Within PBEsol, As substituting for Sn (As<sub>Sn</sub>) in cubic SnMoNb<sub>6</sub> (Pm-3) (1 out of 4) is found to have a DOS within ~0.4 eV of E<sub>F</sub> of 0.747 states/eV per atom. Pt substituting for Co (Pt<sub>Co</sub>) (14-fold site) in triclinic Al<sub>5</sub>Co<sub>2</sub>RhRu<sub>2</sub> (P1) (1 out of 6) was studied in r2SCAN+rVV10, where its DOS within ~0.4 eV of E<sub>F</sub> equals 0.329 states/eV per atom. A neutral Au vacancy in ScNi2Au (P4/mmm) (32-atom cell) was studied in HSE06 (remark: doubtful), where its DOS within ~0.4 eV of E<sub>F</sub> equals 0.095 states/eV per atom. A neutral B vacancy (V<sub>B</sub>) (site 4 of 4) in orthorhombic B<sub>6</sub>N<sub>5</sub>P (Pmm2) (supercell size: 48 atoms) was studied in PBEsol, where its DOS within ~0.4 eV of E<sub>F</sub> equals 0.069 states/eV per atom. A neutral Ti vacancy (V<sub>Ti</sub>) in tetragonal ZnTi<sub>2</sub>Sb<sub>3</sub> (P-4m2) (supercell size: 24 atoms) was studied in PBEsol, where its DOS within ~0.4 eV of E<sub>F</sub> equals 0.681 states/eV per atom. cubic Zr<sub>4</sub>O (Pm-3m) was studied in r²SCAN, where its DOS within ~0.4 eV of E<sub>F</sub> equals 0.754 states/eV per atom. Zr substituting for Ti (Zr<sub>Ti</sub>) in C11b PdTi<sub>2</sub> (1 out of 18) was studied in PBEsol, where its DOS within ~0.4 eV of E<sub>F</sub> equals 0.770 states/eV per atom. MgIrGe (P4/nmm) was studied in optPBE-vdW, where its DOS within ~0.4 eV of E<sub>F</sub> equals 0.385 states/eV per atom.